Calculations on Cr12 Ga2 Mn3 Se24 in I-4m2 with r²SCAN yield a n(Mn 3d) per atom summed over filled states of 5.3, a mean energy of the filled manganese 3d states measured from the valence band edge of -3.43 eV, a n(Ga 4s) per atom summed over filled states of 1.1, a mean energy of the filled gallium 4s states measured from the valence band edge of -7.76 eV, a n(Ga 4p) per atom summed over filled states of 1.7 and a n(Cr 3d) per atom summed over filled states of 4.7.
With r²SCAN, we obtain for ZrTiInN in P-3m1 a n(In 5p) per atom summed over filled states of 2.2, a band center ε_5p − E_F of occupied In states of -2.93 eV, a n(N 2p) per atom summed over filled states of 4.1 and a band center ε_2p − E_F of occupied N states of -5.47 eV.
Calculations on La3 Pt1 Zn3 in Imm2 with r²SCAN yield a n(Zn 3d) per atom summed over filled states of 9.9 and a band center ε_3d − E_F of occupied Zn states of -7.34 eV.
With r²SCAN, we obtain for As4 Ca3 Ir2 in C2/m a n(Ir 5d) per atom summed over filled states of 8.0, a band center ε_5d − E_F of occupied Ir states of -3.43 eV, a n(As 4s) per atom summed over filled states of 1.8, a band center ε_4s − E_F of occupied As states of -11.44 eV, a n(As 4p) per atom summed over filled states of 4.0 and a band center ε_4p − E_F of occupied As states of -3.50 eV.
Calculations on Cu1 O8 P2 Sr2 in C2/m with r2SCAN+U yield a n(Cu 3d) per atom summed over filled states of 9.2, a mean energy of the filled copper 3d states measured from the valence band edge of -3.33 eV, a n(P 3p) per atom summed over filled states of 1.0, a mean energy of the filled phosphorus 3p states measured from the valence band edge of -4.85 eV, a n(O 2p) per atom summed over filled states of 5.1 and a mean energy of the filled oxygen 2p states measured from the valence band edge of -2.66 eV.
With r2SCAN+rVV10, we obtain for ordered Sn₀.₅Ge₀.₅Se in Pmc2₁ a n(Se 4p) per atom summed over filled states of 4.4 and a mean energy of the filled selenium 4p states measured from the valence band edge of -2.93 eV.
Calculations on Li4FeW2SbO12 in P1 with r2SCAN+U yield a n(Sb 5p) per atom summed over filled states of 1.0, a mean energy of the filled antimony 5p states measured from the valence band edge of -5.53 eV, a n(O 2p) per atom summed over filled states of 5.0 and a mean energy of the filled oxygen 2p states measured from the valence band edge of -2.65 eV.
Calculations on Ni6Si5 in P21/m with r²SCAN yield a n(Ni 3d) per atom summed over filled states of 8.9, a band center ε_3d − E_F of occupied Ni states of -2.74 eV, a n(Si 3p) per atom summed over filled states of 2.9 and a band center ε_3p − E_F of occupied Si states of -4.55 eV.
Calculations on In3 Sr3 Zn2 in Cmcm with r²SCAN yield a n(Zn 3d) per atom summed over filled states of 10, a band center ε_3d − E_F of occupied Zn states of -7.16 eV, a n(In 5s) per atom summed over filled states of 1.6, a band center ε_5s − E_F of occupied In states of -5.25 eV, a n(In 5p) per atom summed over filled states of 3.1 and a band center ε_5p − E_F of occupied In states of -1.48 eV.
With r²SCAN, we obtain for In2 Pt3 Sc2 in C2/m a n(Sc 3d) per atom summed over filled states of 1.7, a band center ε_3d − E_F of occupied Sc states of -2.55 eV, a n(Pt 5d) per atom summed over filled states of 9.0, a band center ε_5d − E_F of occupied Pt states of -3.57 eV, a n(In 5s) per atom summed over filled states of 1.2 and a band center ε_5s − E_F of occupied In states of -6.09 eV.
Calculations on C₁₂H₈I₄N₂O₂Ru in P-1 with r2SCAN+rVV10 yield a n(N 2p) per atom summed over filled states of 3.4, a mean energy of the filled nitrogen 2p states measured from the valence band edge of -5.55 eV, a n(H 1s) per atom summed over filled states of 0.7, a mean energy of the filled hydrogen 1s states measured from the valence band edge of -6.51 eV, a n(Ru 4d) per atom summed over filled states of 6.9 and a mean energy of the filled ruthenium 4d states measured from the valence band edge of -2.94 eV.
Calculations on Mo10 Ta1 in C2/m with r²SCAN yield a n(Ta 5d) per atom summed over filled states of 3.9, a band center ε_5d − E_F of occupied Ta states of -2.70 eV, a n(Mo 4d) per atom summed over filled states of 5.2 and a band center ε_4d − E_F of occupied Mo states of -2.86 eV.
Calculations on EuCuSn2 in Cmcm with r²SCAN yield a n(Sn 5s) per atom summed over filled states of 1.4, a band center ε_5s − E_F of occupied Sn states of -7.64 eV, a n(Sn 5p) per atom summed over filled states of 2.9 and a band center ε_5p − E_F of occupied Sn states of -2.87 eV.
Calculations on C₇H₅Br₂NO in P2₁2₁2₁ with r2SCAN+rVV10 yield a n(N 2p) per atom summed over filled states of 3.8, a mean energy of the filled nitrogen 2p states measured from the valence band edge of -5.44 eV, a n(Br 4p) per atom summed over filled states of 5.0 and a mean energy of the filled bromine 4p states measured from the valence band edge of -2.02 eV.
Calculations on Fe1 In1 Pd4 in C2/m with r²SCAN yield a n(Fe 3d) per atom summed over filled states of 6.4, a band center ε_3d − E_F of occupied Fe states of -3.69 eV, a n(Pd 4d) per atom summed over filled states of 9.4, a band center ε_4d − E_F of occupied Pd states of -2.83 eV, a n(In 5s) per atom summed over filled states of 1.1 and a band center ε_5s − E_F of occupied In states of -6.60 eV.
With r²SCAN, we obtain for Ca1 Mg12 Zn5 in Immm a n(Zn 3d) per atom summed over filled states of 10 and a band center ε_3d − E_F of occupied Zn states of -7.60 eV.
Calculations on Bi1 Sc4 Se1 Te2 in P2/m with r²SCAN yield a n(Bi 6s) per atom summed over filled states of 1.6, a band center ε_6s − E_F of occupied Bi states of -11.66 eV, a n(Bi 6p) per atom summed over filled states of 4.0, a band center ε_6p − E_F of occupied Bi states of -3.05 eV, a n(Sc 3d) per atom summed over filled states of 1.9 and a band center ε_3d − E_F of occupied Sc states of -2.71 eV.
Calculations on Bi1 La4 Se2 Te1 in P2/m with r2SCAN+rVV10 yield a n(La 5d) per atom summed over filled states of 2.1, a n(La 4f) per atom summed over filled states of 0.2, a band center ε_4f − E_F of occupied La states of -2.04 eV, a n(Bi 6s) per atom summed over filled states of 1.5, a band center ε_6s − E_F of occupied Bi states of -10.83 eV and a n(Bi 6p) per atom summed over filled states of 3.7.
With r²SCAN, we obtain for Ir1 V11 in Immm a n(V 3d) per atom summed over filled states of 4.0, a band center ε_3d − E_F of occupied V states of -1.40 eV, a n(Ir 5d) per atom summed over filled states of 7.9 and a band center ε_5d − E_F of occupied Ir states of -3.92 eV.
With r²SCAN, we obtain for elpasolite Cs₂KBiF₆ a n(Cs 5p) per atom summed over filled states of 5.9, a mean energy of the filled cesium 5p states measured from the valence band edge of -6.69 eV, a n(K 3p) per atom summed over filled states of 6.0, a mean energy of the filled potassium 3p states measured from the valence band edge of -10.71 eV, a n(Bi 6s) per atom summed over filled states of 1.8 and a mean energy of the filled bismuth 6s states measured from the valence band edge of -7.08 eV.
Calculations on N4 Na2 Nb1 P1 in I-4 with r²SCAN yield a n(Nb 4d) per atom summed over filled states of 3.1, a mean energy of the filled niobium 4d states measured from the valence band edge of -3.43 eV, a n(P 3p) per atom summed over filled states of 1.1, a mean energy of the filled phosphorus 3p states measured from the valence band edge of -5.03 eV, a n(N 2p) per atom summed over filled states of 4.3 and a mean energy of the filled nitrogen 2p states measured from the valence band edge of -2.53 eV.
With r²SCAN, we obtain for Ac1 K1 O2 in R-3m a n(O 2p) per atom summed over filled states of 4.9 and a mean energy of the filled oxygen 2p states measured from the valence band edge of -0.99 eV.
With r2SCAN+rVV10, we obtain for Cs3YTh2S6 in C2/m a n(S 3p) per atom summed over filled states of 4.8 and a band center ε_3p − E_F of occupied S states of -4.36 eV.
Calculations on Cu1 In1 Nb1 Ni1 in F-43m with r²SCAN yield a n(Nb 4d) per atom summed over filled states of 4.5, a band center ε_4d − E_F of occupied Nb states of -2.92 eV, a n(Ni 3d) per atom summed over filled states of 8.8, a band center ε_3d − E_F of occupied Ni states of -2.35 eV, a n(Cu 3d) per atom summed over filled states of 9.7 and a band center ε_3d − E_F of occupied Cu states of -3.92 eV.